DFT results

| crystal | space group | system | method | result |
|---|---|---|---|---|
| H3B7O9 | R3 | - | PBE | atomic volume 27.0 A^3/atom |
| Th2Ru3Os2B4 | Fmmm | (010) surface | r2SCAN | surface formation energy 1.98 J/m^2 |
| Ba2Mg2PtZn5 | P4mm | - | r2SCAN | atomic volume 23.0 A^3/atom |
| KLiNiP2 | Cmcm | - | r2SCAN | atomic volume 18.9 A^3/atom |
| Mg3Ru5PdSn3 | I-4m2 | - | r2SCAN | ΔEf -0.24 eV/atom |
| Zr4N5 | I4/m | - | r2SCAN | density 6.14 g cm⁻³; energy relative to the most stable decomposition products 47 meV/atom; cohesion energy 6.98 eV/atom; D(EF) 0.19 per eV per atom |
| CsK2Lu3O6 | P63/mmc | - | HSE06 | calculated bandgap energy 4.37 eV |
| PbICl | Amm2 | - | r2SCAN+rVV10 | net spin moment 0.00 μB/atom |
| Ti2MoN3 | P-62m | - | r2SCAN | net spin moment 0.09 μB/atom |
| MnSI | Pmmn | - | r2SCAN+rVV10 | maximum atomic magnetic moment μ_max 3.85 μ_B; saturation magnetization 0.59 T; modulus of the electron spin polarization P(EF) 100 %; ferromagnetic stabilization energy relative to the lowest competing magnetic order 12 meV per magnetic atom |
| LuAgCu4S4 | P2/m | - | HSE06 | atomic volume 16.9 A^3/atom |
| ScRhAs | P-62m | - | r2SCAN | density 7.55 g cm⁻³; cohesion energy 5.32 eV/atom; D(EF) 0.66 per eV per atom |
| BiNi3O6 | C2/m | - | HSE06 | calculated bandgap energy 0.26 eV |
| Mn3FeSb4 | C2/m | - | r2SCAN | calculated bandgap energy 0.00 eV |
| NiZr2S4 | Cm | - | r2SCAN | shear modulus of elasticity 45 GPa; E 113 GPa |
| LiCd | P63/mmc | - | r2SCAN | ΔEf -0.16 eV/atom |
| CdFeI4 | I-4 | - | r2SCAN+U+rVV10 | calculated bandgap energy 2.50 eV |
| Mn3Os | Immm | - | r2SCAN | maximum atomic magnetic moment μ_max 3.59 μ_B; saturation magnetization 0.00 T; modulus of the electron spin polarization P(EF) 0.0 %; ferromagnetic stabilization energy relative to the lowest competing magnetic order -322 meV per magnetic atom |
| Sc2IrO6 | P-31m | - | r2SCAN | atomic volume 11.2 A^3/atom |
| Ca2EuCoO5 | P4mm | - | r2SCAN | ΔEf -2.63 eV/atom |
| Na3ScBr6 | P21/c | - | HSE06 | calculated min. direct gap 4.61 eV |
| ScMoF6 | R-3 | - | r2SCAN+U | density 3.54 g cm⁻³; energy relative to the most stable decomposition products 0 meV/atom |
| Na2ZnO2 | P21/c | - | HSE06 | calculated min. direct gap 3.12 eV |
| Hg3Br5Cl | Cmc21 | - | r2SCAN+rVV10 | net spin moment 0.00 μB/atom |